First-principles data

Q: What does DFT (r2SCAN) give for a (11-20)-oriented surface of CdInAsS [R3m, #160] (10.6 Å thick film)?
A: The surface energy is 0.5 J/m^2.

Q: What does r2SCAN+rVV10 give for a (001)-oriented surface of Rh₂Ni [Pmmn, #59] (15.5 Å thick film)?
A: The surface energy is 2.8 J/m^2.

As measured, undoped SnS2 (hexagonal, P-3m1) has a band gap of 2.3 eV.
Q: What does hybrid DFT (HSE06) give for a manganese-for-tin substitution in 2H-tin disulfide (site fraction 1/9)?
A: The calculated largest energy gap near the Fermi level is 1.485 eV, the calculated E_LUMO − E_HOMO is 1.485 eV, the total spin moment ms of the cell is 3 μ_B and the maximum spin magnetic moment on a single atom is 3.533 μ_B.

Q: What does hybrid DFT (HSE06) give for the (10-10) surface of Mg3Y3Ir2Au [P-62m] (19.1 Å film) (remark: doubtful: it includes the strain energy of another functional's geometry)?
A: The surface energy is 1.2 J/m^2.

Task: estimate the rVV10 result for a neutral antimony vacancy (site 5 of 7) in InGa₆Sb₇ [P1, #1] (28-atom supercell, referenced to the pure elements) (remark: doubtful: it includes the strain energy of another functional's geometry).
Answer: formation energy 1.9 eV

Q: What does DFT (LDA) give for Sc₄PdGa₃ [Pmm2, #25]?
A: The DOS within ~0.4 eV of EF is 0.823 states/eV per atom.

Task: estimate the r2SCAN+SOC result for a (11-20)-oriented surface of Nb₂CN [P6₃/mmc, #194] (4.7 Å thick film) (remark: doubtful: it includes the strain energy of another functional's geometry).
Answer: surface energy 2.6 J/m^2

Q: What does vdW-DF-C09 give for Ba₂AlInSn₂H₂ [Pm, #6] (remark: doubtful: it includes the strain energy of another functional's geometry)?
A: The energy relative to the composition-weighted average of BaInSnH and BaAlSnH in their P3m1 forms is 1.641 meV atom⁻¹.

Q: What does DFT (PBEsol) give for SrCaGa₄ [F-43m, #216]?
A: The ΔHf is -0.5 eV atom⁻¹.

Task: estimate the SG4 result for LaAgGa2Al [I-4m2].
Answer: DOS within ~0.2 eV of EF 0.252 states/eV per atom

Task: estimate the PET-OMat-S (machine-learned potential) result for a neutral vanadium vacancy (site 2 of 3) in KV₅S₈ [C2/m, #12] (28-atom supercell, referenced to the pure elements).
Answer: formation energy 2.4 eV

Q: What does MACE-MPA-0 (machine-learned potential) give for a neutral indium self-interstitial in InAl₃As₃Sb [R3m, #160] (32-atom supercell, referenced to the pure elements)?
A: The formation energy is 2.4 eV.

Task: estimate the MACE-MPA-0 (machine-learned potential) result for UReO6 [P4/mmm].
Answer: V/N 16 Å3/atom

Q: What does r2SCAN+rVV10 give for the (010) surface of Mn2Co3Al [Cmmm] (11.9 Å film)?
A: The net magnetization is 1.6 μB per atom.

Q: What does DFT (PBEsol) give for a neutral carbon-on-nitrogen antisite defect (next to 6 Ti) in Ti₂Cr₂CN₃ [R-3m, #166] (cell size N_atoms = 32)?
A: The DOS within ~0.4 eV of EF is 0.677 states/eV per atom, the near-EF spin polarization is 36.41 %, the total spin moment ms of the cell is 11.72 μ_B and the maximum spin magnetic moment on a single atom is 1.390 μ_B.

Q: What does DFT (r2SCAN) give for a zirconium-for-hafnium substitution (13-fold site) in Hf₄Pd [I4/mmm, #139] (site fraction 1/20)?
A: The DOS within ~0.4 eV of EF is 0.949 states/eV per atom.

Task: estimate the hybrid DFT (HSE06) result for a (101)-oriented surface of Mo₃Ge₂Si₄ [I4/mmm, #139] (9.6 Å thick film).
Answer: DOS within ~0.2 eV of EF 0.289 states/eV per atom

Q: What does DFT (PBEsol) give for a (010) film of Ti₄Fe₂As₃ (approximately 11 Å in thickness, {10-10}-oriented in the parent hexagonal frame, niobium in place of the outermost titanium)?
A: The net magnetization is 0.4 μB per atom.

Q: What does HSEsol give for a copper-for-cobalt substitution in YCo₂AlC [Cmcm, #63] (site fraction 1/12)?
A: The DOS within ~0.4 eV of EF is 0.332 states/eV per atom.

Task: estimate the hybrid DFT (HSE06) result for the (001) surface of SrBiAs [Cmcm] (10.8 Å film).
Answer: calculated electronic band gap 0.0 eV

Task: estimate the r2SCAN+rVV10 result for WTlOBr₄ [C2/m, #12].
Answer: calculated electronic band gap 0.0 eV

Q: What does WC give for the (001) surface of HoAu2 [I4/mmm] (4.5 Å film) (remark: doubtful)?
A: The DOS within ~0.2 eV of EF is 6.469 states/eV per atom.

Q: What does HISS+SOC give for a tellurium-for-selenium substitution (site 2 of 2) in Ag₂CdSnSSe₃ [Cm, #8] (site fraction 1/12)?
A: The calculated E_LUMO − E_HOMO is 1.023 eV.

Task: estimate the hybrid DFT (HSE06) result for a neutral aluminum-on-palladium antisite defect (11-fold site) in HfPd₅Al [P4/mmm, #123] (56-atom supercell, referenced to the pure elements) (remark: doubtful: it includes the strain energy of another functional's geometry).
Answer: formation energy 0.5 eV

Q: What does MACE-MPA-0+D3(BJ) (machine-learned potential) give for CsVSe₃ [C222₁, #20] (remark: without LO-TO splitting)?
A: The highest Γ-point phonon frequency is 300 cm-1.

Task: estimate the hybrid DFT (HSE06) result for Li4IrO4 [I4/m] (remark: not the ground state).
Answer: V/N 10 Å3/atom

Q: What does DFT (r2SCAN) give for a manganese-for-titanium substitution in Ti₂Rh [I4/mmm, #139] (site fraction 1/18) (remark: doubtful)?
A: The total spin moment ms of the cell is 2.569 μ_B.

Task: estimate the DFT (r2SCAN) result for BaSrAu₂Sn [C2, #5].
Answer: V/N 29 Å3/atom

Q: What does DFT (PBEsol) give for the (110) surface of Ta3Ru [Fm-3m] (6.8 Å film)?
A: The calculated electronic band gap is 0.0 eV.

Task: estimate the HSE12s result for a copper-for-silver substitution in Ca₄AuAg₂ [R-3m, #166] (site fraction 1/8).
Answer: DOS within ~0.4 eV of EF 0.595 states/eV per atom

Task: estimate the BEEF-vdW result for a copper-for-silver substitution in MgAgSn [I4/mmm, #139] (site fraction 1/10).
Answer: DOS within ~0.4 eV of EF 0.390 states/eV per atom

Task: estimate the PET-MAD-S 1.6 (machine-learned potential) result for Nb₈CN₄ [P4/mmm, #123].
Answer: C44 67.98 GPa and Poisson's ratio (Voigt–Reuss–Hill average) 0.338